First-principles data

Mo2P3 [P-6m2]; DFT-PBEsol; e-ph resistivity at 300 K (I ∥ ab) 19.83 μΩ-cm; ρph(300 K) along c 82.03 μΩ-cm; λe-ph 0.208; electron mean free path λ (300 K) 10.25 nm
Ru2CaSiGe [I4mm], at the lattice parameters of CaCo2SiGe; DFT-PBEsol; e-ph resistivity at 300 K (I ∥ ab) 17.66 μΩ-cm; ρph(300 K) along c 29.42 μΩ-cm; λe-ph 0.410; electron mean free path λ (300 K) 5.338 nm
ScPd2Zn3 [P6/mmm]; DFT-PBEsol; e-ph resistivity at 300 K (I ∥ ab) 20.32 μΩ-cm; ρph(300 K) along c 9.376 μΩ-cm; λe-ph 0.463; electron mean free path λ (300 K) 7.124 nm
MgMoZr2 [P4/mmm]; DFT (r2SCAN); e-ph resistivity at 300 K (I ∥ ab) 38.96 μΩ-cm; ρph(300 K) along c 44.90 μΩ-cm; λe-ph 0.687; electron mean free path λ (300 K) 3.551 nm
In3HfY2 [P4/mmm], at the lattice parameters of Sc2HfIn3; DFT (r2SCAN); e-ph resistivity at 300 K (I ∥ ab) 17.67 μΩ-cm; ρph(300 K) along c 46.63 μΩ-cm; λe-ph 0.311; electron mean free path λ (300 K) 7.316 nm
RhMoP [P-62m]; DFT (r2SCAN) (remark: doubtful); e-ph resistivity at 300 K (I ∥ ab) 89.26 μΩ-cm; ρph(300 K) along c 85.97 μΩ-cm; λe-ph 0.356; electron mean free path λ (300 K) 3.827 nm
Sn2Al3RhZr3 [P-62m]; DFT-PBEsol (remark: doubtful); e-ph resistivity at 300 K (I ∥ ab) 232.2 μΩ-cm; ρph(300 K) along c 477.1 μΩ-cm; λe-ph 3.732; electron mean free path λ (300 K) 1.017 nm
LaAuAl5 [P4/mmm]; DFT (r2SCAN); e-ph resistivity at 300 K (I ∥ ab) 17.95 μΩ-cm; ρph(300 K) along c 47.19 μΩ-cm; λe-ph 0.507; electron mean free path λ (300 K) 8.252 nm
SnZnHf4N2 [P-6m2]; DFT (r2SCAN); e-ph resistivity at 300 K (I ∥ ab) 22.21 μΩ-cm; ρph(300 K) along c 118.6 μΩ-cm; λe-ph 0.360; electron mean free path λ (300 K) 6.821 nm
Lu3N2 [P-3m1], at the lattice parameters of Sc3N2; DFT-PBEsol; e-ph resistivity at 300 K (I ∥ ab) 9.442 μΩ-cm; ρph(300 K) along c 41.21 μΩ-cm; λe-ph 0.182; electron mean free path λ (300 K) 15.41 nm
PdAuNiSn [P3m1], on the lattice of InAuNiSn; DFT (r2SCAN); e-ph resistivity at 300 K (I ∥ ab) 16.92 μΩ-cm; ρph(300 K) along c 23.36 μΩ-cm; λe-ph 0.389; electron mean free path λ (300 K) 7.821 nm
RhPt2 [P-3m1]; DFT (r2SCAN); e-ph resistivity at 300 K (I ∥ ab) 11.09 μΩ-cm; ρph(300 K) along c 12.02 μΩ-cm; λe-ph 0.640; electron mean free path λ (300 K) 3.974 nm